{"formula": "gas-phase dissociative ionization e⁻ + Ca(allyl)2 → Ca(allyl) + allyl⁺ + 2 e⁻", "xc": "r2SCAN-D4//ωB97X-D3(BJ)", "remark": "not checked against measurements", "thermochemical onset at 0 K [eV]": 10.74}
{"formula": "Si", "sg": "No. 227", "case": "relaxed [100] tensile loading at a fixed hydrostatic pressure of 8 GPa, with the pressurized crystal as the stress and strain reference", "xc": "DFT (r2SCAN)", "remark": "past the first instability in r2SCAN", "enthalpy per atom at 22.5% tensile strain relative to zero strain [meV/atom]": 431.5, "enthalpy per atom at 23.8% tensile strain relative to zero strain [meV/atom]": 478.6, "enthalpy per atom at 25% tensile strain relative to zero strain [meV/atom]": 518.2, "enthalpy per atom at 26.2% tensile strain relative to zero strain [meV/atom]": 559.9, "enthalpy per atom at 27.5% tensile strain relative to zero strain [meV/atom]": 599.1}
{"formula": "a parallel bilayer of HfS2 on ZrS2 in AbC BcA stacking", "case": "sites lettered from the bottom, anions in capitals, strained to a common lattice", "xc": "optB86b-vdW", "remark": "not checked against measurements", "electrostatic potential step Δφ across the slab (vacuum above minus below) [mV]": 16.5, "rigid-layer shear mode frequency [cm^-1]": 11.1, "interlayer breathing mode frequency in the rigid-layer approximation [cm^-1]": 34.4}
{"formula": "gas-phase dissociative electron attachment e⁻ + Ni(OH)(acac) → Ni(acac) + OH⁻", "case": "acac: acetylacetonato", "xc": "PBE0-D3(BJ)//ωB97X-D3(BJ)", "remark": "not checked against measurements", "thermochemical onset at 0 K [eV]": 1.94}
{"formula": "hydroxylated m-ZrO2(-111) surface (4.5 bridging OH/nm²)", "case": "reaction O-H* + Ru(EtCp)2 → O-Ru(EtCp)* + EtCpH (Ru(EtCp)2 = bis(ethylcyclopentadienyl)ruthenium) at a full inhibitor layer of butanethiol (bound by BuSH + OH* → C4H9S* + H2O; 3.0 per nm²), 1.33 nm² periodic slab model", "xc": "HSE06-D3(BJ)//r2SCAN+rVV10", "remark": "not checked against measurements; from a constrained structure, not a true saddle", "E_TS relative to the separated reactants [eV]": 2.85, "surface reaction barrier starting from the adsorbed state [eV]": 3.77, "ΔE_TS, inhibited minus uninhibited surface, each at its best site [eV]": 2.07}
{"formula": "monoclinic HfO2", "sg": "P21/c", "case": "interstitial H, net spin 1 μB at charge 0 and 0 μB at charge -1", "xc": "HISS", "remark": "one charge is never the lowest (negative U); one vibration describes it poorly; the host also self-traps holes; such barriers missed their lab check, and real ones can be far lower", "classical hole trapping barrier from configuration-coordinate potential energy curves, defect charge -1 before capture [eV]": 0.54, "Marcus-theory energy barrier to hole capture, initial charge -1 [eV]": 0.21}
{"formula": "NH* + O* → OH* + N* on the mixed nickel–silicon-terminated (111) surface of NiSi", "xc": "RPBE//rev-vdW-DF2", "remark": "a much lower path may exist", "reaction barrier referenced to the separately adsorbed reactants [eV]": 1.18}
{"formula": "amorphous InGaZnO4 of low density (5.24 g/cm³)", "case": "O atom (bonded to 1 In and 2 Ga; 2.94 Å from the defect) at interstitial H (charge -1; as a hydroxyl; nearest metals Ga at 2.4 Å, Zn at 2.5 Å, Ga at 2.6 Å, Zn at 2.6 Å and Zn at 3.0 Å)", "xc": "DFT (r2SCAN)", "remark": "not checked against measurements; a learned potential made the glass; metals trap two of the electrons, and in HSE06 such forms are almost never as stable as charge +1; includes a lasting rearrangement of the glass; without the cell's charged background, about 0.2 eV higher per unit of positive charge; with the core hole its sign may differ", "O 1s binding energy shift in the initial-state approximation, relative to the O mean in the pristine film [eV]": 0.24, "O 1s binding energy shift without final-state effects, relative to the same atom in the absence of the defect [eV]": 0.22}